Computed values

| Compound | Case | Theory | Remark | Result |
|---|---|---|---|---|
| amorphous SiO2 with 4.1 OH per nm² | HfCl4 adsorbed on a full inhibitor layer of pivalic acid (bound by tBuCOOH + OH* → C5H9O2* + H2O; 2.8 per nm²), less one molecule per cell,, 1.45 nm² cell | transition-state theory on optB88-vdW//r2SCAN+rVV10 | not checked against measurements; one patch of a glass that a learned potential made; the slab has a lower form; with estimated vibrations | Arrhenius activation energy of molecular desorption at 250 °C 1.25 eV; common logarithm of k_des in s⁻¹ for the molecularly adsorbed species leaving intact at 150 °C 2.6; common logarithm of k_des in s⁻¹ for the molecularly adsorbed species leaving intact at 250 °C 5.4; common logarithm of k_des in s⁻¹ for the molecularly adsorbed species leaving intact at 350 °C 7.4 |
| amorphous Si3N4 surface with 4.3 NH2 nm⁻² and 4.3 NH nm⁻² | tetraisopropoxohafnium adsorbed on a full inhibitor layer of acetylacetone (enol) (bound by Hacac + NH2* → C5H7O2* + NH3; 3.4 per nm²), 1.16 nm² supercell | transition-state theory on rev-vdW-DF2//r2SCAN+rVV10 | not checked against measurements; crowded by its periodic images; one patch of a glass that a learned potential made; the slab has a lower form; with estimated vibrations | Arrhenius activation energy of molecular desorption at 250 °C 1.18 eV; common logarithm of k_des in s⁻¹ for the molecularly adsorbed species leaving intact at 150 °C 9.1; common logarithm of k_des in s⁻¹ for the molecularly adsorbed species leaving intact at 250 °C 11.8 |
| bare tungsten(110) | TaCl5 adsorbed on a full inhibitor layer of aniline (bound by aniline → C6H6N* + ½ H2; 2.0 per nm²), 1.48 nm² supercell | transition-state theory on r2SCAN+rVV10 | not checked against measurements; the inhibitors move aside, over an unknown barrier; with estimated vibrations | Arrhenius activation energy of molecular desorption at 400 °C 2.58 eV; log10 of the pre-exponential factor for molecular desorption in s⁻¹ at 400 °C 17.8; common logarithm of k_des in s⁻¹ for the molecularly adsorbed species leaving intact at 250 °C -7.0; common logarithm of k_des in s⁻¹ for the molecularly adsorbed species leaving intact at 400 °C -1.5; common logarithm of k_des in s⁻¹ for the molecularly adsorbed species leaving intact at 550 °C 2.0 |
| amorphous Al2O3 with 7.2 OH per nm² | bis(cyclopentadienyl)dihydridomolybdenum adsorbed on a full inhibitor layer of (dimethylamino)trimethylsilane (bound by SiMe3(NMe2) + H* → SiC3H9* + C2H7N; 2.7 per nm²), 1.11 nm² cell | transition-state theory on rev-vdW-DF2//r2SCAN+rVV10 | not checked against measurements; one patch of a glass that a learned potential made; the slab has a lower form; with estimated vibrations | Arrhenius activation energy of molecular desorption at 250 °C 0.48 eV; common logarithm of k_des in s⁻¹ for the molecularly adsorbed species leaving intact at 150 °C 11.3; common logarithm of k_des in s⁻¹ for the molecularly adsorbed species leaving intact at 250 °C 12.5 |